Calculated properties

cubic yttrium(III) oxide, Si_i diffusion, path: the lowest for long-range travel, charge +4
functional: HSE
remark: not checked against measurements
barrier height for migration: 3.17 eV
volume of migration, defined as +∂Em/∂p: -4.3 Å3
strain derivative of the migration barrier for biaxial strain in the (001) plane (tensile positive), minimum over orientations: -35 meV/%
rate of change of the diffusion barrier with equibiaxial tensile strain in the (001) plane, highest value over orientations: 86 meV/%
lower limit over orientations of the slope of hopping barrier versus tensile strain, uniaxial loading along [110]: -54 meV/%
maximum strain derivative of the migration barrier over orientations, uniaxial stress along [110] (tensile strain positive): 90 meV/%

BN (F-43m), H migration by the interstitial mechanism, path: the lowest for long-range travel, charge +1
functional: GGA-PBEsol
remark: not checked against measurements
barrier height for migration: 0.18 eV
volume of migration, defined as +∂Em/∂p: -1.4 Å3
strain derivative of the migration barrier for biaxial strain in the (001) plane (tensile positive), minimum over orientations: 37 meV/%
rate of change of the diffusion barrier with equibiaxial tensile strain in the (001) plane, highest value over orientations: 85 meV/%
lower limit over orientations of the slope of hopping barrier versus tensile strain, uniaxial loading along [110]: 19 meV/%
maximum strain derivative of the migration barrier over orientations, uniaxial stress along [110] (tensile strain positive): 58 meV/%